Computed values

half-Heusler TiPdSb, u: 6.5, double counting: fixed, bands: pbesol, kelvin: 600 | PBEsol+DMFT at 600 K with U = 6.5 eV and a fixed double counting, paramagnetic | paramagnetic DMFT band gap: 0.0 eV | DMFT mass renormalization: 1.77 | γ per formula unit (DMFT): 21.2 mJ/(mol K²) | largest long-lived local moment of the paramagnet along a single axis from dynamical mean-field theory: 0.78 Bohr magnetons | largest instantaneous local magnetic moment along one axis from DMFT: 1.77 Bohr magnetons
monoclinic Bi4O2(SO4)S3 (No. 8) | r2SCAN+rVV10 | calculated direct band gap: 2.26 eV
Ag3CuTeS (P21) | HSE06+D3 | ΔHf: -0.10 eV atom⁻¹
triclinic SrV2O4Se2 (No. 2) | r2SCAN+U | atomic volume: 18.1 Å³/atom
Hf2Mn3Si (P63/mmc), (10-12) surface | r²SCAN | surface energy: 2.33 J/m2
cubic La2Re2O7 (No. 227) | r²SCAN | atomic volume: 13.5 Å³/atom
tetragonal Cs4CuGaTe4 (No. 111) | HSE | calculated direct band gap: 2.36 eV
tetragonal ZrMoO4 (No. 113) | r²SCAN | ΔHf: -2.87 eV atom⁻¹
tetragonal BeTiN2 (No. 115) | r2SCAN+rVV10 | calculated bandgap: 2.56 eV
triclinic Cr2Sn2S5 (No. 2) | r2SCAN+rVV10 (remark: the magnetic order is undecided) | magnetization M: 0.00 μB per atom
trigonal Au2InSn2Si3 (No. 164) | r²SCAN | atomic volume: 22.9 Å³/atom
orthorhombic Zr2ReB3 (No. 63) | r²SCAN | magnetization M: 0.00 μB per atom
orthorhombic aluminum orthovanadate (AlVO4) (No. 63), (112) surface plane | r²SCAN | surface energy: 0.69 J/m2
tetragonal MgMoO (No. 123) | r²SCAN (remark: the magnetic order is undecided) | magnetization M: 0.05 μB per atom
tetragonal Ru2SiO7 (No. 119) | r2SCAN+rVV10 | magnetization M: 0.00 μB per atom
monoclinic Lu2In3P5 (No. 14) | r2SCAN+rVV10 | atomic volume: 23.0 Å³/atom
monoclinic InAlO (No. 6) | r²SCAN | density: 5.40 g/cc | E_compound − E_competing phases: 64 meV atom⁻¹ | E_coh: 4.72 eV atom⁻¹ | total density of states (TDOS) at EF: 0.22 per eV per atom
Cs8CrO5(N3)3F (P1) | r2SCAN+rVV10 | E_compound − E_competing phases: 27 meV atom⁻¹
orthorhombic NaPdZn (No. 47) | r²SCAN | magnetization M: 0.00 μB per atom
Cu2Hf2O5 (C2/c) | r²SCAN | ΔHf: -2.64 eV atom⁻¹
triclinic ErH2(BH4) (No. 2) | HSE06+D3 (remark: 4f levels left out) | calculated direct band gap: 2.38 eV
rhombohedral CoMnO3 (No. 148) | r2SCAN+U | ΔHf: -1.68 eV atom⁻¹
Be9Al2SiC7 (R3m) | r2SCAN+rVV10 | calculated bandgap: 0.61 eV
tetragonal NaReO3 (No. 127) | HSE | calculated bandgap: 0.00 eV